gaseous Ru(CO)4(PMe3), name: tetracarbonyl(trimethylphosphine)ruthenium | binary-encounter-Bethe (BEB) theory on G0W0 levels//ωB97X-D3(BJ) (remark: not checked against measurements) | maximum total electron ionization cross section σ_max: 31.4 Å² | energy of the electron-impact ionisation cross-section maximum: 80 eV
α-Al₂O₃, pair made of fluorine incorporated on the oxygen sublattice and zinc incorporated on the aluminum sublattice, charge -1, spin 1/2, about C1 symmetry, nucleus: Zn with 3 O at 1.93 to 2.24 Å and 1 F at 2.06 Å, part of the defect and with the most spin | HSE06 (remark: this charge is never the stable one; the isotropic part lacks core polarization) | ⁶⁷Zn principal hyperfine coupling constant (smallest in magnitude): 429 MHz | intermediate-magnitude principal value of the ⁶⁷Zn hyperfine tensor: 431 MHz | ⁶⁷Zn principal hyperfine coupling constant (largest in magnitude): 452 MHz
coherent, periodic (111) multilayer of perovskite-phase BaTiO₃ and CaTiO₃, 3/1 cation-plane stacking, zero stress, P1 symmetry, pseudocubic a ≤ b ≤ c | PBEsol (remark: not checked against measurements) | a-axis lattice constant: 3.918 Å | lattice constant b: 3.927 Å | lattice constant c: 4.049 Å | formula-unit volume: 62.30 Å3 | average M–X–M angle between connected octahedra: 170.9 ° | max(abs(α − 90°), abs(β − 90°), abs(γ − 90°)): 0.3 °
deprotonation of aqueous [Au(C₂H₃N₃)(H₂O)₃]³⁺ to give [Au(C₂H₃N₃)(OH)(H₂O)₂]²⁺ and H⁺, ligand, in any protonation state: 1,2,4-triazole | ωB97M-V/SMD//B3LYP-D4 with no outer waters and a literature proton hydration energy (remark: this method missed its lab check; the method's mean absolute error on like measurements is 4.1 log units) | pKa (25 °C): -17.5 | standard-state reaction Gibbs free energy (25 °C): -100.0 kJ mol⁻¹
the aqueous cleavage of the Ge-Ge bond of GeH(GeH3)2-GeH3 (a cluster model of germanium) by OH⁻ with N(CH3)4⁺, 3 further explicit waters, etchant at 1 mol/L, its parts already together, direct path with no adduct | r2SCAN-D4/SMD//B3LYP-D4 (remark: this method missed its lab check; no saddle was found, so a constrained structure stands in for it) | Gibbs energy at 25 °C of transition state 1 (Ge–O formation with Ge–Ge scission) with respect to the infinitely separated reactants: 96.0 kJ mol⁻¹
amorphous ternary oxide containing indium and gallium in a mole ratio of 1 to 5, O atom (bonded to 1 In and 2 Ga at 1.85 to 2.16 Å), melt-quench model no. 6, without defects | HSE06 on r2SCAN geometries (remark: such values missed their lab check; a learned potential made the glass) | electric quadrupole coupling constant C_Q of the O-17 nucleus: 5.75 MHz
single Pt adatom on clean NiAl(110), no chemical reaction with the support | r2SCAN+rVV10 (remark: this method missed its lab check) | energy gain on adsorption of an isolated atom, E(slab) + E(free atom) − E(adatom/slab): 5.70 eV
β-Si₃N₄(0001) functionalized with NH₂ at 6.0/nm² and NH at 6.0/nm², band of the wag of NH2 bonded to Hf and Si (the higher in wavenumber of 2 such; one mode per cell) at the reacting site after the step N-H* + N-Hf(NH2)3* → (N)2Hf(NH2)2* + NH3 (earlier: HfCl4 binds at N-H and loses Cl as HCl, then NH3 replaces the grafted group's Cl with NH2, releasing HCl (three times)), 1.5 nm² supercell | PBEsol (remark: not checked against measurements; the product may have lower forms; rough, from few k-points) | infrared intensity per cell, sum of the two in-plane polarizations: 370 km/mol
(001) slab in vacuum with 6 cation layers cleaved from bulk α-PbO₂-type TiO₂ (space group Pbcn), indexed with a = 4.5 Å, b = 5.5 Å, c = 4.9 Å, (2×1) slab, each surface with 5 adsorbed H₂O per 50 Å² | one-shot HSE06 on r2SCAN+rVV10 orbitals and geometries (remark: not checked against measurements; some molecules are loosely bound and turn easily; sensitive to the arrangement of H; the k-mesh can miss a band edge) | ionisation energy (mean of both faces): 7.41 eV
(111)-oriented TiN with O on every N site of the next growth layer and H attached to one of every three such O atoms, surface Ti atom (bonded to 3 O and 3 N, and to C of the adsorbate; 0.9 Å below the adsorbate-free surface's top heavy atom) beside intact adsorbed CF2, surface concentration Γ = 1.08 nm⁻² | RPBE ΔSCF on r2SCAN+rVV10 geometries (remark: its lab check passed, but had no case like this; an idealized termination; its calibration, in a metal, may not carry over; at best metastable, as a reacted form is lower) | Ti 2p3/2 BE (vs. EF, one-point calibration to experiment): 454.96 eV
interstitial O near the interface of amorphous Al2O3 on amorphous InGa3Zn2O8, 5.4 Å into the amorphous Al2O3 from interface 1, bonded to 1 Al + 1 O at charge 0, bonded to 3 Al at charge -2 | HSE06 (remark: one site in one model; this method missed its lab check) | (0/-2) charge transition level above the VBM of amorphous InGa₃Zn₂O₈: 1.98 eV | E_CBM(a-InGa₃Zn₂O₈) − ε(0/-2): 0.88 eV | (0/-2) charge transition level above the VBM of amorphous Al₂O₃: 1.62 eV | E_CBM(a-Al₂O₃) − ε(0/-2): 3.82 eV
step in which adsorbed Al(C₂H₅)₃Cl and adsorbed NiCl react to give adsorbed Al(C₂H₅)₂Cl and adsorbed Ni(C₂H₅)Cl on Al-terminated Ni₂Al₃(101̄1) | optB88-vdW//rev-vdW-DF2 (remark: the same calculation in rev-vdW-DF2 missed its lab check) | transition-state energy relative to the separately adsorbed reactants: 1.15 eV
added carbon atom in amorphous Mo₂C, single supercell, most stable site, Mo neighbour distances 1.99, 2.02, 2.10, 2.13, 2.16 Å | r2SCAN (remark: a learned potential made the glass) | Bader charge on C: -1.35 e | C partial volume (approx.): 5.8 Å3 | largest single-atom displacement in the host matrix (species: C): 0.37 Å
2H-AlN, palladium incorporated on the aluminum sublattice, charge -2, spin 1/2, about Cs symmetry, nucleus: N with 3 Al at 1.82 Å and 1 Pd at 2.15 Å, 2.15 Å from the atom with the most spin | PBEsol on HSE06 geometries | isotropic ¹⁴N hfcc: 11.3 MHz | ¹⁴N anisotropic hyperfine constant b (A∥ = a + 2b): 6.97 MHz | quadrupolar coupling constant CQ for nitrogen-14: 1.88 MHz | local spin population from Voronoi analysis: 0.140 electrons
initially bare TaN(100) in its cubic phase, after O-for-N substitution of 7.8 N per nm² at 2 O per N, surface unit cell of 0.77 nm² | r2SCAN+rVV10 (remark: a rebuilt layer, which a real surface needn't reach; r2SCAN+rVV10's magnetism here may be an artefact; the slab may be too thin; the starting surface has a lower form) | mean net atomic charge (Bader) before modification, surface Ta that gains 1 added O neighbors: 1.65 e | mean Bader charge of surface Ta bonded to 1 added O, after modification: 1.70 e | mean d(Ta–N) of intact back bonds, pre-modification, surface Ta receiving 1 added O: 2.222 Å | mean bond distance from surface Ta carrying 1 added O to its back-bonded N neighbors, intact bonds, after modification: 2.228 Å
cubic MgO [Fm3̄m, no. 225], pair made of sodium incorporated on the magnesium sublattice and sodium incorporated on the magnesium sublattice, charge -1, spin 1/2, about C2v symmetry, nucleus: Mg with 6 O at 2.07 to 2.19 Å, 4.49 Å from the atom with the most spin, mean of 2 alike | DD-PBE0 on HSE06 geometries (remark: HSE06, which gave the structure, may spread the hole too far) | ²⁵Mg quadrupolar coupling constant CQ: 3.50 MHz | local spin population from Voronoi analysis: 0.001 electrons
amorphous ternary oxide containing indium and zinc in a mole ratio of 2 to 1, O atom (bonded to 2 In and 1 Zn; to 4 In without the defect; 3.01 Å from the defect) at interstitial H (charge -1; as H on metal; nearest metals In at 1.8 Å, In at 1.9 Å, In at 3.0 Å, In at 3.4 Å and Zn at 3.7 Å) | r2SCAN (remark: not checked against measurements; a learned potential made the glass; usually not the lowest form at this charge; includes a lasting rearrangement of the glass; without the cell's charged background, about 0.2 eV higher per unit of positive charge; with the core hole its sign may differ) | initial-state contribution to the O 1s binding energy shift from the average over O atoms in the defect-free film: -0.30 eV | ΔEB(O 1s, initial state) with respect to the same site in the defect-free cell: -0.39 eV
amorphous TiSi2O6, reaction Ti-O + NH3 → Ti-NH2 + H-O of one molecule with one Ti-O bond, at one 1.82 Å bond picked for a low transition state, with the attacked Ti bonded to 6 O, and the leaving O to 1 Si and 1 Ti at an angle of 140° to the bond | rev-vdW-DF2 on r2SCAN+rVV10 geometries (remark: not checked against measurements; a learned potential made the glass; other bonds change too; the search is unsure in glasses with a metal) | energy of the pre-reaction complex relative to the gas-phase molecule and the bare glass: -0.77 eV
amorphous ternary oxide containing gallium and zinc in a mole ratio of 5 to 1, hydroxyl's O at interstitial H (charge +1) | r2SCAN with half a core hole (remark: such values missed their lab check; a learned potential made the glass; some sites include a lasting rearrangement of the glass) | normalized first moment of the O K-edge XAS (528 to 548 eV, 1 eV broadening, aligned to the measured ZnO peak), averaged across the 3 sites with bonds to 2 Ga and 1 Zn: 540.19 eV | normalized first moment of the O K-edge XAS (528 to 548 eV, 1 eV broadening, aligned to the measured ZnO peak), averaged across the 4 sites with bonds to 1 Ga and 1 Zn: 540.28 eV | avg. O K-edge XAS ΔE_onset (33 sites, ref. same atom without defect): 1.92 eV | displacement of the oxygen K-edge absorption threshold energy from the same atom's defect-free value, minimum over 33 sites: 0.90 eV | highest value over 33 sites of the oxygen K-edge X-ray absorption onset shift, referenced to the same atom without the defect: 3.08 eV | 1σ dispersion of the change in onset position of the oxygen K absorption edge over 33 sites: 0.49 eV
elementary step RhCl(PF₃)₂* → Rh(PF₃)₂* + Cl* on Al-covered Rh(211) with 5.6 preadsorbed Al atoms per nm², 1.78 nm² surface supercell | rev-vdW-DF2 (remark: this method missed its lab check on clean surfaces' barriers) | TS energy vs. gas-phase reactant: -3.87 eV
Al on Si's site with added H near the interface of nitrided SiO2 on the polar faces of 4H-SiC, interface 1, nitrided SiO₂ against the Si face ((0001)) of 4H-SiC, 5.8 Å into the 4H-SiC | HSE06 (remark: one site in one model; a metastable level; this method missed its lab check) | defect level (-1/-2) above EV of 4H-SiC: 1.84 eV
solid Pd(C8H12NO4)2 (C8H12NO4 has SMILES CCC(=N)C(C(=O)OC)=C([O-])OC), molecular crystal in the P21/c structure, primitive cell of 4 formula units | r2SCAN+rVV10//rev-vdW-DF2 (remark: the same calculation in rev-vdW-DF2 missed its lab check on differences between like compounds) | vibrationless sublimation energy Δ_subE at 0 K: 218.3 kJ mol⁻¹ | subl. enthalpy (298 K, ΔE_static − 2RT approximation): 213.3 kJ mol⁻¹
Rh_i in amorphous Hf₂Si₂O₅N₂, total cell charge 0, mean over cells of the lowest-energy site | r2SCAN (remark: not checked against measurements; a learned potential made the glass) | solution energy with bulk rhodium as the reference state: 2.04 eV | formation energy with μ_Rh set to the energy of an isolated Rh atom: -3.36 eV
alpha-quartz GeO₂, gold in an interstitial position | r2SCAN | Q_Bader(Au), q = +3: 1.28 e | Q_Bader(Au), q = +2: 0.96 e | Q_Bader(Au), q = +1: 0.49 e | Q_Bader(Au), q = -1: 0.05 e
tetragonal O₄SiZr [I4₁/amd, no. 141], ruthenium incorporated on the zirconium sublattice | HSE06 (remark: less sure for a partly filled d or f shell; the carriers may be the host's own; a charge may not be stable; the host's gap may be too narrow) | transition level (-2/-4) above Ev: 6.06 eV | transition level (-2/-4) below Ec: 0.40 eV
aqueous Hf(OH)F₂-OHf(OH)₃ + H₂O₂ reaction (Hf–O cleaved, etchant O–O bond preserved, HfO₂ cluster model), extra explicit waters: 3, etchant: 1 M, path: new group binds to the metal first | B3LYP-D4/C-PCM (remark: this method missed its lab check; the metal has fewer neighbors than in many solids, so may react far more easily than its film; the metal may hold too few waters; ωB97M-V's barriers on metals are below measured ones; forms with a further bridge, which can be much lower, were left out) | free-energy increase ΔG at 25 °C between the two states identified by ωB97M-V as setting the barrier: 58.7 kJ mol⁻¹
bare InP(110), O atom (in H2O; bonded to 2 H, and to In of the surface; donating an H bond to O) of reacted H2O2 (split into O (on P) and H2O (on In)), coverage 0.68 per nm² | r2SCAN+rVV10 (remark: other products may be lower) | shortest O–H bond: 0.97 Å | maximum bond distance r_max(O–H): 1.02 Å | r(O_ads–In_surf): 2.25 Å | H···O distance as donor D in D–H···O: 1.55 Å | height above the topmost non-hydrogen atom of the adsorbate-free surface: 1.1 Å
elementary step SiHCl₃* → SiHCl₂* + Cl* on CoSi₂(111) (Si termination) with 1,4-diisopropyl-1,4-diazabutadiene pre-adsorbed at 0.7 per nm², 1.49 nm² cell, iPr-dad: 1,4-diisopropyl-1,4-diazabutadiene | RPBE//rev-vdW-DF2 (remark: the reactant is unbound in this method, so this means little) | Ea from the adsorbed reactant: 1.13 eV
amorphous In-Ga-Zn oxide (In:Ga:Zn = 5:1:6), In atom (neighbours O at 2.05, 2.05 and 2.14 Å; nearest metal Zn at 3.34 Å; 1.96 Å from the defect) with the most spin in its sphere at an O vacancy with one H 2.7 Å away (charge 0; as H on metal; the missing O was bonded to 2 In and 2 Zn; the metals nearest to the vacant site are In at 2.0 Å, Zn at 2.0 Å, In at 2.2 Å, Zn at 2.7 Å and Ga at 3.6 Å) | HSE06 on r2SCAN geometries (remark: a learned potential made the glass; this form is never the stable one in HSE06) | integrated s spin density within the atom's PAW sphere: 0.172 electrons | p spin population ρp inside the atom's PAW sphere: 0.115 electrons | d-projected spin population within the atomic PAW sphere: 0.000 electrons
8-formula-unit perovskite SrZrO₃ cell containing 2 Bi in place of Sr and 1 vacant Sr site, most stable configuration found, stress-free, Pm symmetry | r2SCAN+rVV10 (remark: not checked against measurements) | Bi effective coordination number: 4.9 | largest deviation of Bi from its ideal lattice site: 0.49 Å | average Zr bond length: 2.095 Å | shortest Zr bond length: 2.023 Å | Zr effective coordination number: 5.9 | largest deviation of Zr from its ideal lattice site: 0.13 Å
polar orthorhombic HfO₂ with Sn substituting for 6.25% of the cations, (001) film, 0% epitaxial strain, one Hf₃₀Sn₂O₆₄ SQS supercell | LDA (remark: not checked against measurements) | calculated band gap Eg (counting any defect levels): 3.82 eV
2H-MoTe2 [P63/mmc], interstitial Ti | DD-RSH-CAM (remark: a lower state may be missing; less sure for a partly filled d or f shell; a charge may not be stable; this method missed its lab check) | transition level (+2/0) above Ev: 0.27 eV | transition level (+2/0) below Ec: 0.87 eV | double acceptor level (-1/-2) above Ev: 1.09 eV | double acceptor level (-1/-2) below Ec: 0.05 eV